Computed values

When an unsupported 12-cation-layer (011) slab cleaved from ferroelectric o-Hf0.5Zr0.5O2 (Pca21) (c-axis polarization, plane-by-plane Hf/Zr alternation, 1×2 surface supercell, 1 extra O²⁻ on the positive surface and as many missing from the negative surface per 75 Å²) is calculated with one-shot HSE06 on r²SCAN+rVV10 orbitals and geometries (remark: not checked against measurements), the surface energy (mean of both faces) is 1.53 J/m², the energy relative to the bulk monoclinic (P21/c) phase is 364.3 meV per cation and the energy of the crystal that it was cut from relative to the bulk monoclinic (P21/c) phase is 66.1 meV per cation.

We ran rev-vdW-DF2 on the reaction Ta((CH3)3CN)(N(CH3)2)3* → Ta((CH3)3CN)(N(CH3)2)2* + N(CH3)2* on N-terminated ε-TaN(10-11) (remark: this method puts whole depositions too far uphill) and found that its reaction energy (each species adsorbed separately) is -1.96 eV.

When MoO2Br2 adsorbed on a full inhibitor layer of acetylacetone (enol) (bound by Hacac → C5H7O2* + ½ H2; 3.3 per nm²), less one molecule per cell, on bare Mo(110) (1.54 nm² cell) is calculated with transition-state theory on optB88-vdW//r²SCAN+rVV10 (remark: not checked against measurements; with estimated vibrations), the Arrhenius activation energy of molecular desorption (400 °C) is 3.83 eV, the log10 of the rate constant of molecular desorption in s⁻¹ (250 °C) is -18.7, the log10 of the rate constant of molecular desorption in s⁻¹ (400 °C) is -10.5 and the log10 of the rate constant of molecular desorption in s⁻¹ (550 °C) is -5.3.

We ran r2SCAN on Si at the Rh(111)/TiN(111) coincidence interface with Ti-terminated TiN (A = 1.00 nm² per solute, coincidence lattice of 16:13 surface meshes, azimuthal rotation 13.9°, TiN strained by -0.4% and -0.4%) (remark: this method missed its lab check; an idealized interface, with no sites tried inside the TiN; the conductor would break within itself first) and found that its Rice-Wang change in the work of separation per solute atom (negative if embrittling) (solute on the TiN fracture surface) is 1.01 eV and its change in the work of separation per area (solute on the TiN fracture surface) is 0.16 J/m².

When one N2 molecule in fluorine-doped silicate glass (SiOF) with 7 at% F (Si36F8O68 supercell) is calculated with r²SCAN+rVV10 (remark: not checked against measurements; the glass is a bond-switching model), the barrier to permeation (highest point of the easiest path through the glass, relative to the free gas, median over 5 cells) is 0.52 eV, the barrier to permeation with zero-point energy (highest point of the easiest path through the glass, relative to the free gas, median over 5 cells) is 0.56 eV, the barrier to diffusion (highest point of the easiest path through the glass, relative to the lowest site, median over 5 cells) is 0.78 eV and the barrier to diffusion with zero-point energy (highest point of the easiest path through the glass, relative to the lowest site, median over 5 cells) is 0.80 eV.

When a Si atom (bonded to 4 O at 1.60 to 1.67 Å; 2.6 Å into the amorphous SiO2 from the SiO2/ZrO2 interface nearest the channel's lower face) in a stack of ZrO2/SiO2 on Si(001) is calculated with PBEsol ΔSCF on HSE06 geometries (remark: atoms' shifts narrowly missed their lab check; one small model of the interface; the frozen core made Si's shifts 12% too large in test molecules; includes this model's interface dipole), the core-level Si 2p binding-energy shift (relative to the mean line inside the Si) is 4.21 eV, the initial-state part of the Si 2p shift (relative to the mean line inside the Si) is 2.22 eV and the final-state (screening) part of the Si 2p shift (relative to the mean line inside the Si) is 1.99 eV.

We ran r²SCAN+rVV10//rev-vdW-DF2 on SiCl3I* → SiCl2I* + Cl* on the Si-terminated NbSi2(10-12) surface (remark: not checked against measurements) and found that its reaction energy (each species adsorbed separately) is -1.35 eV.

We ran PBE0-D3(BJ) on the gas-phase reaction Ni(EtCp)2 + HF → Ni(EtCp)F + EtCpH (remark: not checked against measurements; the saddle lies below the separated products; the barrier from the reactants' complex may be much higher) and found that its activation enthalpy at 298 K (one step, from separated reactants) is 47.5 kJ/mol and its activation entropy at 298 K and 1 bar (one step, from separated reactants) is -142 J/(mol K).

When O trapped at a vacancy of Si in IrSi [Pnma, orthorhombic] (O with 2 Si and 1 Ir neighbors, including Si vacancy formation, chemical potentials from gaseous O2 for O and the pure element for Si) is calculated with r2SCAN (remark: not checked against measurements), the solution energy (without zero-point energy) is 2.39 eV and the solution energy (with zero-point energy) is 2.41 eV.

When Al on a lattice site neighboring S on a lattice site (AlSi–SSi) in c-Si (charge 0, spin 1/2, about Cs symmetry, nucleus: Si with 1 S at 2.30 Å and 3 Si at 2.34 to 2.38 Å, 4.16 Å from the atom with the most spin, mean of 2 alike) is calculated with PBEsol on HSE06 geometries (remark: the isotropic part lacks core polarization), the isotropic ²⁹Si hyperfine coupling a is -4.72 MHz and the axial ²⁹Si hyperfine coupling b (A∥ = a + 2b) is -4.34 MHz.

We ran DD-PBE0 on H at an interstitial site in amorphous In-Ga-Zn oxide (In:Ga:Zn = 2:1:1 at. ratio) (171-atom model no. 5, E_F = E_CBM, chemical potential from ½H2) (remark: a learned potential made the glass; not checked against measurements) and found that its formation energy at the most stable site (charge +1) is -1.08 eV and its formation energy at the most stable site (charge -1, counting only the hydride at -1) is 0.54 eV.

We ran scalar-relativistic LDA on a pair of neutral He and Mn atoms in vacuum (lowest electronic state found, head-on collision, vs. center-of-mass energy) (remark: not checked against measurements) and found that its distance of closest approach (at 1 eV) is 1.640 Å, its distance of closest approach (at 3 eV) is 1.319 Å, its distance of closest approach (at 10 eV) is 1.013 Å, its distance of closest approach (at 30 eV) is 0.779 Å, its distance of closest approach (at 100 eV) is 0.536 Å and its distance of closest approach (at 300 eV) is 0.3643 Å.